Simulation summary

- orthorhombic ordered Ba0.5Sr1.5PdAg3Ga4 in Fmm2, No. 42: HSE06 density of states within about 0.4 eV of the Fermi level 0.416 states/eV per atom
- trigonal ordered Ga0.25Al0.75As0.5Sb0.5 in P3m1, No. 156, (11-20) slab, slab thickness = 4.2 Å: r2SCAN ionization energy 5.65 eV
- hexagonal magnesium yttrium platinum silicide Mg3Y3PtSi2 in P-62m, No. 189, (10-10) slab, slab thickness = 6.2 Å: PBEsol density of states within about 0.2 eV of the Fermi level 0.482 states/eV per atom
- orthorhombic yttrium platinum germanide YPt2Ge2 in Cmme, No. 67, lead dopant on a germanium site (Pb_Ge) (4-fold site), substituted fraction x = 1/12: r2SCAN (remark: doubtful: it relaxed to a cell whose proportions differ from the given one's by over 8%) substitution energy 1.32 eV